Computed values

Q: What does DFT-PBEsol give for monoclinic CoMo4NbTa2W (Cm)?
A: The average nearest-neighbor distance around W (CN = 14) is 2.901 Å and the average nearest-neighbor distance around Co (CN = 14) is 2.879 Å.